r2SCAN ΔSCF on r2SCAN+rVV10 geometries gives an O atom (bonded to 2 H, and to Al of the surface; donating 2 H bonds to F) of intact adsorbed H2O on AlN(0001), with three F for every four top Al atoms (coverage 1.00 per nm²) (remark: its lab check passed, but had no case like this; the slab has an unscreened polarization field; the slab's own field lowers the top's lines by roughly 0.55 eV against the substrate's; a bond of the surface opens) an O 1s BE (vs. E$_{vac}$ of the adsorbate-free surface, one-point calibration to experiment) of 540.54 eV.